Calculated properties

According to DD-r2SCAN, a Nb_Hf-Y_Hf pair in monoclinic hafnium oxide (in its lowest form at each charge) (remark: the supercell may bias an open shell's anisotropy; not checked against measurements) has a lowest principal value of the elastic dipole tensor for q = -1, EF = E_VBM (positive = expansive) of 5.2 eV, an elastic dipole tensor, middle principal component, q = -1, EF at VBM, positive if the defect expands the lattice of 7.1 eV and a maximum eigenvalue of the elastic dipole tensor Pij for q = -1 and EF = E_VBM (positive = expansive) of 11.2 eV.